When a (11-22) grain boundary in Ru with S in hole 1 and O in hole 3 is calculated with r²SCAN, the excess volume per unit area is 1.04 Å and the specific resistance γ_R is 0.896 fΩ m².